First-principles data

When non-crystalline Pb–Ba–Bi–O (24.1 at.% Pb, 16.9 at.% Ba, 7.2 at.% Bi and 51.8 at.% O) is calculated with r2SCAN+rVV10 (remark: a learned potential made the glass), the vibrational specific heat (harmonic, T = 500 K) is 0.247 J g⁻¹ K⁻¹ and the vibrational specific heat (harmonic, T = 600 K) is 0.250 J g⁻¹ K⁻¹.
We ran DFT-r2SCAN on a-CoZrBP (atomic ratio Co:Zr:B:P = 82:7:6:5) (remark: a learned potential made the glass; some cells are partly ordered) and found that its vibrational specific heat (harmonic, T = 100 K) is 0.230 J g⁻¹ K⁻¹, its vibrational specific heat (harmonic, T = 150 K) is 0.311 J g⁻¹ K⁻¹, its vibrational specific heat (harmonic, T = 200 K) is 0.355 J g⁻¹ K⁻¹, its vibrational specific heat (harmonic, T = 250 K) is 0.380 J g⁻¹ K⁻¹, its vibrational specific heat (harmonic, T = 300 K) is 0.396 J g⁻¹ K⁻¹ and its vibrational specific heat (harmonic, T = 400 K) is 0.413 J g⁻¹ K⁻¹.
When non-crystalline Ta–La–O (20.1 at.% Ta, 11.8 at.% La and 68.1 at.% O) is calculated with r2SCAN+rVV10 (remark: a learned potential made the glass), the vibrational specific heat (harmonic, T = 500 K) is 0.350 J g⁻¹ K⁻¹ and the vibrational specific heat (harmonic, T = 600 K) is 0.361 J g⁻¹ K⁻¹.
We ran r2SCAN+rVV10 on non-crystalline Zr–Mg–O (22.2 at.% Zr, 16.7 at.% Mg and 61.1 at.% O) (remark: a learned potential made the glass) and found that its vibrational specific heat (harmonic, T = 100 K) is 0.198 J g⁻¹ K⁻¹, its vibrational specific heat (harmonic, T = 150 K) is 0.325 J g⁻¹ K⁻¹, its vibrational specific heat (harmonic, T = 200 K) is 0.425 J g⁻¹ K⁻¹, its vibrational specific heat (harmonic, T = 250 K) is 0.499 J g⁻¹ K⁻¹, its vibrational specific heat (harmonic, T = 300 K) is 0.552 J g⁻¹ K⁻¹ and its vibrational specific heat (harmonic, T = 400 K) is 0.618 J g⁻¹ K⁻¹.
When non-crystalline Y–Al–Hf–O (28.1 at.% Y, 5.8 at.% Al, 5.1 at.% Hf and 61 at.% O) is calculated with r2SCAN+rVV10 (remark: a learned potential made the glass), the vibrational specific heat (harmonic, T = 100 K) is 0.176 J g⁻¹ K⁻¹, the vibrational specific heat (harmonic, T = 150 K) is 0.270 J g⁻¹ K⁻¹, the vibrational specific heat (harmonic, T = 200 K) is 0.341 J g⁻¹ K⁻¹, the vibrational specific heat (harmonic, T = 250 K) is 0.392 J g⁻¹ K⁻¹, the vibrational specific heat (harmonic, T = 300 K) is 0.428 J g⁻¹ K⁻¹ and the vibrational specific heat (harmonic, T = 400 K) is 0.473 J g⁻¹ K⁻¹.
When non-crystalline AgAsS (atomic ratio Ag:As:S = 11:31:58) is calculated with r2SCAN+rVV10 (remark: a learned potential made the glass), the vibrational specific heat (harmonic, T = 500 K) is 0.449 J g⁻¹ K⁻¹ and the vibrational specific heat (harmonic, T = 600 K) is 0.454 J g⁻¹ K⁻¹.
We ran r2SCAN+rVV10 on non-crystalline Al–Hf–O (33.5 at.% Al, 5.4 at.% Hf and 61.1 at.% O) (remark: a learned potential made the glass) and found that its vibrational specific heat (harmonic, T = 100 K) is 0.173 J g⁻¹ K⁻¹, its vibrational specific heat (harmonic, T = 150 K) is 0.300 J g⁻¹ K⁻¹, its vibrational specific heat (harmonic, T = 200 K) is 0.413 J g⁻¹ K⁻¹, its vibrational specific heat (harmonic, T = 250 K) is 0.505 J g⁻¹ K⁻¹, its vibrational specific heat (harmonic, T = 300 K) is 0.577 J g⁻¹ K⁻¹ and its vibrational specific heat (harmonic, T = 400 K) is 0.677 J g⁻¹ K⁻¹.
When non-crystalline Si–K–P–O (18.7 at.% Si, 10.9 at.% K, 7.9 at.% P and 62.5 at.% O) is calculated with r2SCAN+rVV10 (remark: a learned potential made the glass), the vibrational specific heat (harmonic, T = 500 K) is 0.917 J g⁻¹ K⁻¹ and the vibrational specific heat (harmonic, T = 600 K) is 0.970 J g⁻¹ K⁻¹.
When non-crystalline La–Hf–O (21.4 at.% La, 15.5 at.% Hf and 63.1 at.% O) is calculated with r2SCAN+rVV10 (remark: a learned potential made the glass), the vibrational specific heat (harmonic, T = 500 K) is 0.341 J g⁻¹ K⁻¹ and the vibrational specific heat (harmonic, T = 600 K) is 0.349 J g⁻¹ K⁻¹.
We ran r2SCAN+rVV10 on non-crystalline Zn–Ge–W–Al–O (18.9 at.% Zn, 10.6 at.% Ge, 6.4 at.% W, 1.9 at.% Al and 62.2 at.% O) (remark: a learned potential made the glass) and found that its vibrational specific heat (harmonic, T = 500 K) is 0.520 J g⁻¹ K⁻¹ and its vibrational specific heat (harmonic, T = 600 K) is 0.539 J g⁻¹ K⁻¹.
When non-crystalline Zr–Ta–Lu–O (23.5 at.% Zr, 6.8 at.% Ta, 2.3 at.% Lu and 67.4 at.% O) is calculated with r2SCAN+rVV10 (remark: a learned potential made the glass), the vibrational specific heat (harmonic, T = 100 K) is 0.155 J g⁻¹ K⁻¹, the vibrational specific heat (harmonic, T = 150 K) is 0.239 J g⁻¹ K⁻¹, the vibrational specific heat (harmonic, T = 200 K) is 0.305 J g⁻¹ K⁻¹, the vibrational specific heat (harmonic, T = 250 K) is 0.353 J g⁻¹ K⁻¹, the vibrational specific heat (harmonic, T = 300 K) is 0.389 J g⁻¹ K⁻¹ and the vibrational specific heat (harmonic, T = 400 K) is 0.434 J g⁻¹ K⁻¹.
We ran r2SCAN+rVV10 on amorphous In8Se56S36 (remark: a learned potential made the glass) and found that its vibrational specific heat (harmonic, T = 500 K) is 0.373 J g⁻¹ K⁻¹ and its vibrational specific heat (harmonic, T = 600 K) is 0.377 J g⁻¹ K⁻¹.
When a-CoWP (atomic ratio Co:W:P = 80:8:12) is calculated with DFT-r2SCAN (remark: a learned potential made the glass; some cells are partly ordered), the vibrational specific heat (harmonic, T = 500 K) is 0.368 J g⁻¹ K⁻¹ and the vibrational specific heat (harmonic, T = 600 K) is 0.372 J g⁻¹ K⁻¹.
We ran r2SCAN+rVV10 on non-crystalline In–Zn–Ga–O (23.9 at.% In, 16.9 at.% Zn, 2.6 at.% Ga and 56.6 at.% O) (remark: a learned potential made the glass) and found that its vibrational specific heat (harmonic, T = 500 K) is 0.462 J g⁻¹ K⁻¹ and its vibrational specific heat (harmonic, T = 600 K) is 0.474 J g⁻¹ K⁻¹.
We ran r2SCAN+rVV10 on non-crystalline Nb–Ti–W–Si–O (19.7 at.% Nb, 4.1 at.% Ti, 3.2 at.% W, 2 at.% Si and 71 at.% O) (remark: a learned potential made the glass; the cells have voids) and found that its vibrational specific heat (harmonic, T = 100 K) is 0.198 J g⁻¹ K⁻¹, its vibrational specific heat (harmonic, T = 150 K) is 0.297 J g⁻¹ K⁻¹, its vibrational specific heat (harmonic, T = 200 K) is 0.373 J g⁻¹ K⁻¹, its vibrational specific heat (harmonic, T = 250 K) is 0.432 J g⁻¹ K⁻¹, its vibrational specific heat (harmonic, T = 300 K) is 0.476 J g⁻¹ K⁻¹ and its vibrational specific heat (harmonic, T = 400 K) is 0.536 J g⁻¹ K⁻¹.
We ran r2SCAN+rVV10 on amorphous Ti46Ge33Ta21 oxide (remark: a learned potential made the glass) and found that its vibrational specific heat (harmonic, T = 100 K) is 0.192 J g⁻¹ K⁻¹, its vibrational specific heat (harmonic, T = 150 K) is 0.291 J g⁻¹ K⁻¹, its vibrational specific heat (harmonic, T = 200 K) is 0.368 J g⁻¹ K⁻¹, its vibrational specific heat (harmonic, T = 250 K) is 0.429 J g⁻¹ K⁻¹, its vibrational specific heat (harmonic, T = 300 K) is 0.474 J g⁻¹ K⁻¹ and its vibrational specific heat (harmonic, T = 400 K) is 0.536 J g⁻¹ K⁻¹.